CrSbSe in P213, neutral Sb vacancy, 24-atom cell by PBEsol+DMFT -> largest paramagnetic-state d-shell local moment at long times 3.968 Bohr magnetons, maximum instantaneous local moment of a d shell 4.101 Bohr magnetons
Mo3Zn in Pm-3n by r2SCAN+rVV10 -> mean density of states in a window of roughly ±0.4 eV centred on EF 0.667 states/eV per atom
ScMo2Al4(101) surface in I4/mmm, 12.3 Å film by PBEsol -> mean density of states in a window of roughly ±0.2 eV centred on EF 0.510 states/eV per atom
La3Zn2Al in P4/mmm by PET-OMat-S (machine-learned potential) (remark: without LO-TO splitting) -> maximum zone-center phonon frequency (no LO-TO splitting) 202 cm^-1
YRhGa in Pnma by LDA -> mean density of states in a window of roughly ±0.4 eV centred on EF 0.613 states/eV per atom
CoAu5(110) surface in P4/mmm, 8.1 Å film by PBEsol -> vacuum work function 5.18 eV
MgScS2 in R-3m by r2SCAN -> lattice parameter along the a axis 3.639 angstrom, cell length c 18.51 angstrom, density 3.131 g/cc, mean nearest-neighbor separation 2.594 angstrom, minimum interatomic distance 2.581 angstrom
YAlO3 (yttrium orthoaluminate) in Pmc2_1 by PBEsol (remark: doubtful) -> electron effective mass 0.88 m₀